First-principles data

formula & symmetry & system & theory & remark & result & experimental value \\
\hline
CoAu2In2 & P3m1 & - & r²SCAN & - & maximum site-projected spin moment 1.672 Bohr magnetons & - \\
Ti6PtSn & Pm-3 & - & r²SCAN & - & cell length a 5.118 angstrom & - \\
cesium hydride & P6_3/mmc & (10-10)-oriented surface, 11.2 Å film & HSE06 & - & surface energy σ 0.16 J/m2 & - \\
BaCaCoWO6 & F-43m & - & WC & doubtful: the cell and its end members may not have kept one structure & mixing energy relative to Ba2CoWO6 and Ca2CoWO6 in the Fm-3m structure 16.17 meV/atom & - \\
Cu2NiIn & Cmcm & - & r²SCAN & - & formation energy -0.04 eV per atom & - \\
BaCrO4 & I41/amd & (100) surface, 3.9 Å film & HSE06 & - & calculated Eg^dir 4.556 eV & bulk BaCrO4 (Pnma): band gap 2.6 eV \\
Fe4Pd4Ni5 & I4/m & (100) surface, 14.0 Å film & EAM (force field) & - & surface energy σ 1.74 J/m2 & - \\
Ag3PSe4 & I-42m & Zn_Ag defect (site 1 of 2), 1 in 12 & r²SCAN & - & cell length a 5.876 angstrom; unit-cell parameter c 11.59 angstrom; ⟨dNN⟩ (dopant site, 4-fold coordination) 2.521 angstrom; relative change in volume per atom -0.388 % & - \\
TiCoNiZn & F-43m & - & SevenNet-l3i5 (machine-learned potential) & - & compression modulus 171 GPa & - \\
ordered Na0.25Li0.75CN & Pm & - & LDA & doubtful & mh* (harmonic average over directions) 5.686 m₀ & - \\
Hf2Au3Cu & - & (110) film, about 7 Å thick & r²SCAN & - & calculated band-gap energy 0.00 eV & - \\
V5Mo4Rh & P4/mmm & (101) surface, 11.9 Å film & r²SCAN & - & DOS near EF (about ±0.2 eV) 0.929 states/eV per atom & - \\
In5Ge & Cmmm & - & MACE-MPA-0 (machine-learned potential) & - & formation energy 0.07 eV per atom & - \\
LaCu2Zn2 & I4/mmm & - & optB88-vdW & - & DOS near EF (about ±0.4 eV) 0.642 states/eV per atom & - \\
MgSc2Pt2 & P4/mbm & (100) surface, 7.5 Å film & PBEsol & - & work function φ 3.48 eV & - \\
LaIr4B4 & P42/n & neutral H interstitial, 36-atom cell, from the pure elements & MS1 & doubtful: it includes the strain energy of another functional's geometry & E_f 0.78 eV & - \\
Y4ScAg5 & P4/mmm & (110)-oriented surface, 5.0 Å film & r²SCAN & - & work function φ 3.27 eV & - \\
Sn2BiSb3Te8 & R3m & - & HSE06 & doubtful: it includes the strain energy of another functional's geometry & formation energy -0.19 eV per atom & - \\
Y2FeIr4P3 & P-4m2 & - & r²SCAN & - & cell length a 4.032 angstrom; unit-cell parameter c 9.870 angstrom & - \\
Fe7Pt & Im-3m & neutral Va_Fe defect (next to 8 Fe), 32-atom cell, Pt-rich & PET-OMat-S (machine-learned potential) & - & E_f 1.95 eV & - \\
In2MnTeO8 & Cmmm & Cd substituting for In, 1 in 4 & BEEF-vdW & - & substitution energy E_sub 2.44 eV & - \\
enargite (Cu3AsS4) & - & - & HSE06 & - & calculated energy gap between occupied and unoccupied states 1.285 eV & - \\
Fe4ZnGa & C2/m & (100)-oriented surface, 7.0 Å film & HSE06 & doubtful: it includes the strain energy of another functional's geometry & surface energy σ 1.96 J/m2 & - \\
WPt2Ni & - & slab cut parallel to the (100) plane, about 10 Å thick ({110} on the underlying tetragonal axes), with Co for the outermost Ni & r²SCAN & - & calculated band-gap energy 0.00 eV & - \\